First-principles data

the reaction WOCl4(g) + 2 SiCl4(g) + 7 H2(g) → WSi2(s) + 12 HCl(g) + H2O(g) was studied in RPBE//rev-vdW-DF2 (remark: this method missed its lab check, putting depositions too far uphill), where its ΔE_rxn (electronic) equals 5.80 eV, its Gibbs reaction energy at 200 °C, all gases at 1 bar each equals 3.61 eV, its Gibbs reaction energy at 300 °C, all gases at 1 bar each equals 3.11 eV and its Gibbs reaction energy at 400 °C, all gases at 1 bar each equals 2.62 eV.
O-site N (NO) in monoclinic HfO2 (space group P2_1/c) (4e site, 3 Hf + 1 O neighbors, mean distance 2.19 Å) was studied in r²SCAN, where its shortest N–O bond length, q = +5 equals 1.28 Å, its off-center displacement of N (charge state +5) equals 1.17 Å, its shortest N–O bond length, q = +4 equals 1.34 Å, its off-center displacement of N (charge state +4) equals 1.04 Å, its shortest N–O bond length, q = +2 equals 1.40 Å and its off-center displacement of N (charge state +2) equals 0.64 Å.
Within HSE06 on r²SCAN geometries, an In atom (bonded to 5 O and 1 H; to 6 O without the defect; 2.12 Å from the defect) at an O vacancy holding one H (charge +1; as H on metal; the missing O was bonded to 3 In and 1 Ga; nearest metals Ga at 1.9 Å, In at 2.2 Å, In at 2.4 Å, In at 2.5 Å and Ga at 3.4 Å) in amorphous mixed oxide of indium, gallium and zinc in the atomic proportions 2:1:2 (remark: such values missed their lab check, which had only other elements; a learned potential made the glass) is found to have a ¹¹⁵In quadrupole coupling C_Q (eQV_zz/h) of -195 MHz.
A vacancy–P defect pair (VN–PN) in wurtzite GaN (lowest formation energy configuration for each q) was studied in HSE06 (remark: not checked against measurements), where its hydrostatic strain-induced shift in formation energy for charge state q = +1 at ΔV/V = -1.5%, with E_F at the valence band maximum equals 245 meV, its hydrostatic strain-induced shift in formation energy for charge state q = +1 at ΔV/V = +1.5%, with E_F at the valence band maximum equals -251 meV, its change in defect formation energy at -2% biaxial strain in the (001) plane for charge state +1, with the Fermi level at the VBM equals 434 meV, its change in defect formation energy at +2% biaxial strain in the (001) plane for charge state +1, with the Fermi level at the VBM equals -367 meV, its strain-induced shift in formation energy for the lowest-energy defect orientation, uniaxial stress along [100], -1% strain, q = +1, E_F = E_VBM equals 80 meV and its strain-induced shift in formation energy for the lowest-energy defect orientation, uniaxial stress along [100], +1% strain, q = +1, E_F = E_VBM equals -78 meV.